MnGe [P6$_3$/mmc], no spin; DFT-r2SCAN; crystal density 8.02 g/cm^3; cohesive energy (E$_{coh}$) 3.25 eV atom⁻¹; electronic density of states at the Fermi level N(E$_F$) 0.574 per eV per atom
In$_6$RbCs$_2$ [P4/mmm]; DFT-r2SCAN; volume 44.4 Å³ per atom
Ga$_5$Co$_6$Ge [Cmmm]; DFT-r2SCAN; crystal density 9.17 g/cm^3; decomposition energy (negative if stable) 24 meV per atom; cohesive energy (E$_{coh}$) 4.02 eV atom⁻¹; electronic density of states at the Fermi level N(E$_F$) 0.26 per eV per atom
Fe$_3$CrAs$_3$ [C2/m]; r2SCAN+rVV10; volume 15.2 Å³ per atom
CuMo2F8 [P2/m], start: HSE06; spin-polarised G0W0@HSE06; height of the lowest empty d state above the conduction band bottom from one-shot GW on top of HSE06 0.00 eV
ZnBe3Mo4N8 [Pm]; DFT-HSE06; calculated E$_g$ 1.38 eV
CuKCl$_3$ [Pnma]; r2SCAN+U; magnetic moment per atom 0.00 μB per atom
Ni$_3$Cr$_3$V [P-6m2]; DFT-r2SCAN; crystal density 7.89 g/cm^3; decomposition energy (negative if stable) 338 meV per atom; cohesive energy (E$_{coh}$) 3.95 eV atom⁻¹; electronic density of states at the Fermi level N(E$_F$) 0.69 per eV per atom
kesterite ZnCu$_2$SiS$_4$ [I-4]; DFT-r2SCAN; shear modulus 39 GPa; E-modulus 101 GPa
ReTi$_8$Ba$_5$O$_{23}$ [P1]; r2SCAN+U; crystal density 5.93 g/cm^3; decomposition energy (negative if stable) 46 meV per atom
RuIn$_2$BaO$_6$ [P-1]; DFT-r2SCAN; magnetic moment per atom 0.00 μB per atom
RuAl$_2$O$_6$ [Pbcn]; DFT-r2SCAN; volume 9.3 Å³ per atom
Fe$_3$Bi$_4$O$_{12}$ [I-43d]; r2SCAN+U; highest magnetic moment on any atom 3.14 μ_B; saturation magnetisation μ_0M_s 0.00 T; magnetic energy difference ΔE = E$_{other}$ − E$_{FM}$ (lowest-energy other order) -9 meV per magnetic atom
CoRe$_2$ScB$_3$ (113) [Cmcm]; DFT-r2SCAN; E$_{surf}$ 2.54 J m⁻²
TiMn$_2$Ba$_4$SbO$_{11}$ [I4$_1$md]; DFT-r2SCAN; magnetic moment per atom 0.00 μB per atom
BaHg$_2$As$_2$O$_8$ (0001) [R-3]; DFT-r2SCAN; E$_{surf}$ 0.34 J m⁻²